{"formula": "F diffusion along the fcc Ir Σ3[1-10](111) STGB", "xc": "r²SCAN", "remark": "this method missed its lab check", "F–V pair migration energy along [1-10] (Ir sites) [eV]": 2.36, "F–V pair migration energy along [11-2] (Ir sites) [eV]": 2.36, "F_i migration barrier, [1-10] direction [eV]": 1.25, "F_i migration barrier, [11-2] direction [eV]": 1.25}